Calculated properties

| compound | symmetry | system | method | result |
|---|---|---|---|---|
| Co6ZrP4 | P-6m2, #187 | (10-10)-plane biaxial strain: +2.4% | PBEsol+DMFT | largest lasting moment of a d shell in the paramagnet 0.201 μB; largest instantaneous moment of a d shell 1.393 μB; mass enhancement of the quasiparticles 1.405 |
| La4Mg3Ge | P4/mmm, #123 | +1.5% (110) biaxial strain, out-of-plane dimension fixed | hybrid DFT (HSE06) | calculated band gap 0.00 eV |